First-principles data

We ran r²SCAN on HSE06 geometries on Cd on Ga's site next to interstitial Li in wurtzite GaN (P63mc) (charge +1, spin 1/2, about Cs symmetry, nucleus: Ga with 4 N at 1.92 to 2.00 Å and 1 Li at 2.41 Å, 5.25 Å from the atom with the most spin, mean of 2 alike) (remark: the isotropic part lacks core polarization; in a test radical the isotropic part was over 25% off the all-electron value) and found that its isotropic ⁶⁹Ga hyperfine coupling a is -20.9 MHz and its axial ⁶⁹Ga hyperfine coupling b (A∥ = a + 2b) is 1.92 MHz.